Computed values

Task: estimate the GGA-PBEsol result for CdZn2STe2 (space group C222).
Answer: K_0 59 GPa